First-principles data

[DFT-PBEsol] monoclinic Se1 Te5 [C2], (100) face, 11.8 Å thick film: surface formation energy = 0.49 J/m²
[DFT-PBEsol] MnP-type platinum monogermanide, (100) face, 11.5 Å thick film: surface formation energy = 1.55 J/m²
[DFT-PBEsol] orthorhombic ordered ZnSe₀.₆Te₀.₄ [Imm2], (100) face, 4.1 Å thick film: surface formation energy = 0.30 J/m²
[DFT-PBEsol] B2 HfCo, (110) face, 13.2 Å thick film (remark: not the ground state): surface formation energy = 1.87 J/m²
[DFT-PBEsol] chalcopyrite LiInTe2 [I-42d], (110) surface, 9.2 Å film (remark: doubtful: it includes the strain energy of another functional's geometry): surface formation energy = 0.33 J/m²
[SevenNet-l3i5 (machine-learned potential)] cubic molybdenum [Im-3m], (001) face, 9.4 Å thick film: surface formation energy = 3.54 J/m²; vs observed: Mo (Im-3m): mean surface energy 1.96 J/m² (solid-vapor, at the melting point)
[DFT (r2SCAN)] tetragonal Ti-Ru-Cu compound Ti₂RuCu [P4/mmm], (110) face, 8.6 Å thick film: surface formation energy = 2.09 J/m²
[r²SCAN+D3(BJ)] rutile-type iridium(IV) oxide, (100) face, 9.1 Å thick film: surface formation energy = 2.62 J/m²
[PET-OMat-S (machine-learned potential)] rhombohedral As1 Ga1 In1 Sb1 [R3m], (11-20) face, 8.5 Å thick film: surface formation energy = 0.29 J/m²
[MACE-MPA-0 (machine-learned potential)] corundum-type gallium sesquioxide, (0001) face, 4.5 Å thick film: surface formation energy = 1.11 J/m²
[DFT-PBEsol] In2GaP2As [Imm2], (010) surface, 12.3 Å film: surface formation energy = 0.71 J/m²
[SevenNet-l3i5 (machine-learned potential)] rhombohedral indium gallium oxide (InGaO₃) [R-3], (0001) face, 9.3 Å thick film: surface formation energy = 0.96 J/m²
[PET-OMAD-S (machine-learned potential)] rhombohedral C2 Hf1 Si1 [R3m], (11-20) face, 11.5 Å thick film: surface formation energy = 1.36 J/m²
[rigid-ion Morse (force field)] MgZn2O3 [Cmc21], (110) surface, 9.7 Å film: surface formation energy = 1.28 J/m²
[DFT-PBEsol] orthorhombic C1 Si5 [Imm2], (100) face, 7.1 Å thick film: surface formation energy = 1.41 J/m²
[DFT (LDA)] orthorhombic magnesium cadmium zinc oxide (MgCdZn₂O₄) [Amm2], (010) face, 12.0 Å thick film (remark: doubtful: it includes the strain energy of another functional's geometry): surface formation energy = 2.63 J/m²